Within r²SCAN, Ti2RhAu in P4/mmm, tetragonal is found to have a free-carrier plasma frequency of 3.87 eV, an RMS Fermi velocity of 3.43 ×10⁵ m/s, a ρ0 × λ of 12.7 ×10⁻¹⁶ Ω m², a minimum plasma frequency of 2.84 eV, a max. plasma freq. of 4.30 eV and an electrical resistivity times electron mean free path (ρ·λ) for transport along the best axis of 10.5 ×10⁻¹⁶ Ω m².
CsCl-type Mg0.5Hg0.5 was studied in r²SCAN, where its unscreened Drude ħω_p equals 9.79 eV, its lowest bulk plasmon energy equals 9.12 eV, its plasmonic figure of merit −ε′/ε″ at 633 nm equals 4.3, its solar-weighted absorptance of an optically thick sample equals 9 %, its luminous transmittance of a 10 nm thick film equals 35 % and its ⟨ε2^inter⟩ (800–2500 nm) equals 24.
C7H6Cl3NO in P2_12_12_1, orthorhombic was studied in r2SCAN+rVV10, where its magnitude of the N quadrupole coupling constant equals 2.49 MHz and its highest pure quadrupole resonance frequency of nitrogen equals 2.03 MHz.
CrAmO6 in C2, monoclinic was studied in r2SCAN+rVV10 shifted to the HSE06 gap, where its computed energy difference ΔE (absorption onset minus band gap) equals 0.01 eV, its optical absorption edge at 10 μm⁻¹ (direct transitions only) equals 3.23 eV, its direct absorption coefficient at 589 nm equals 0.00 per μm and its ideal PCE at 0.5 μm absorber thickness (direct transitions only) equals 11.7 %.
Li2CdCrCl6 in P1, triclinic was studied in r2SCAN+U, where its electron m* (∥ c) equals 2.2 m_0.
Within r²SCAN, Ta4VMo5 in P4/mmm, tetragonal is found to have a real permittivity ε′ at 633 nm of -2.0 and an imaginary part of the relative permittivity at 633 nm of 18.
Within r²SCAN, Ca6HfO8 in Fm-3m, cubic is found to have a band gap pressure coefficient of 1.3 meV/GPa, a computed ∂Eg/∂(ln V) of -0.14 eV, a computed logarithmic volume derivative of the minimum direct bandgap of -0.14 eV and a B of 109 GPa.
CsMn4O8 in C2/m, monoclinic was studied in r2SCAN+U, where its volume equals 16.2 Å³ per atom.
Within r2SCAN+rVV10, Cs3Ag2CdBr9 in P-3m1, trigonal is found to have a σ_abs/V for a small spherical nanoparticle in water at λ = 400–700 nm of 5.2 μm²/μm³ and a σ_abs/V for a small spherical nanoparticle in water at λ = 700–1350 nm of 26 μm²/μm³.
La2Ir4InSi3 in P-4m2, tetragonal was studied in r²SCAN, where its bulk elastic modulus equals 165 GPa.
C18H14Cl2N2Pd in C2/c, monoclinic was studied in r2SCAN+rVV10, where its formation energy from the elements equals -0.08 eV/atom.
SrNi2Fe2O7 in I4/mmm was studied in r2SCAN+U, where its average Bader volume of Sr equals 16.2 Å3, its average Bader volume of Ni equals 7.8 Å3, its average Bader volume of Fe equals 7.0 Å3 and its average Bader volume of O equals 11.7 Å3.
Zr6MnIn2 in P-62m, hexagonal was studied in r²SCAN, where its formation energy from the elements equals -0.23 eV/atom.
Within r²SCAN, L21 Au2MnIn is found to have a formation energy from the elements of -0.25 eV/atom.
Pd8InSn2 in C2/m, monoclinic was studied in r²SCAN, where its N(EF) with SOC equals 0.43 per eV per atom.
Sr2CoPdIn4 in Amm2, orthorhombic was studied in r²SCAN, where its maximum spin moment within an atomic sphere equals 1.69 μB.
YCu4P3 in P4/mmm was studied in r²SCAN, where its ⟨ε2^inter⟩ (800–2500 nm) equals 19.
HoPdSn in P-62m, hexagonal was studied in r²SCAN, where its imaginary part of the interband dielectric function at 3 eV equals 17 and its imaginary part of the interband dielectric function at 5 eV equals 7.3.
MnHf4N5 in I4/m was studied in r²SCAN, where its absolute local spin moment on Mn including SOC equals 3.94 μB.
SrPd4Sn4 in I4/m, tetragonal was studied in r²SCAN, where its density of states at the Fermi level equals 0.18 per eV per atom.
NiCu3Al2 in Cmmm, orthorhombic was studied in r²SCAN, where its free-carrier plasma frequency equals 7.21 eV, its RMS Fermi velocity equals 8.38 ×10⁵ m/s, its ρ0 × λ equals 8.12 ×10⁻¹⁶ Ω m², its minimum plasma frequency equals 6.94 eV, its max. plasma freq. equals 7.46 eV and its electrical resistivity times electron mean free path (ρ·λ) for transport along the best axis equals 7.90 ×10⁻¹⁶ Ω m².
LaRh5Ge2 in Immm, orthorhombic was studied in r²SCAN, where its σ_abs/V for a small spherical nanoparticle in water at λ = 400–700 nm equals 15 μm²/μm³ and its σ_abs/V for a small spherical nanoparticle in water at λ = 700–1350 nm equals 4.5 μm²/μm³.
Sc2Rh4GaAl in P4/mmm was studied in r²SCAN, where its Rh–Al nearest-neighbor distance equals 2.67 Å, its Sc–Rh nearest-neighbor distance equals 2.67 Å and its Rh–Ga nearest-neighbor distance equals 2.68 Å.
La2Pd4AgGa3 in P-4m2 was studied in r²SCAN, where its bulk elastic modulus equals 95 GPa.